crystal	space group	system	functional	result
Ba2ReTcO6	Fm-3m	transition: Curie	PBE linear response, Monte Carlo	Curie temperature from linear response 878 K
CdAlGeN3	Cc	-	HSEsol	computed minimum direct band gap 2.80 eV; energy relative to competing phases 74 meV/atom
Eu2MgWO6	P2_1/c	-	DFT-PBE	density 8.07 g/cc; energy relative to competing phases -37 meV/atom; cohesive energy 6.00 eV atom⁻¹
CoMnSe2	P-3m1	element: Co	PBEsol+U+V	average U value from linear response theory 6.46 eV; linear-response inter-site V averaged over the ligands 0.32 eV; PBEsol+U+V d-orbital weight at the VBM 9 %
TlInP2	P-42_1m	-	r2SCAN+rVV10	density 5.97 g/cc; cohesive energy 3.13 eV atom⁻¹
BeB2O4	P-42m	-	DFT-r2SCAN	heat of formation -2.55 eV atom⁻¹
CuNiSO5	C2/c	-	the learned potential PET-OMATPES, at its own relaxed structure and not DFT's	volume from machine-learning force field relaxation without DFT refinement 10.73 Å^3/atom; ML-potential formation energy at its own relaxed geometry -1.175 eV atom⁻¹; energy above hull after MLIP-only relaxation 57 meV/atom
LaOs2Si2	I4/mmm	-	DFT-PBE	computed bandgap 0.00 eV
CsRb2P	Fm-3m	-	r2SCAN+rVV10	total magnetic moment per atom 0.00 μ_B/atom
MgMnSe2	I-42d	-	r2SCAN+rVV10	max. AM spin splitting 0.06 eV; stabilization energy of the best altermagnetic state over the best non-altermagnetic state 16.5 meV per magnetic atom
LuO(OH) (lutetium oxyhydroxide)	Pnma	-	r2SCANh	computed minimum direct band gap 5.83 eV; density 7.62 g/cc; energy relative to competing phases 19 meV/atom
Tl2CdO2	R-3m	-	DFT-HSE06	computed minimum direct band gap 1.99 eV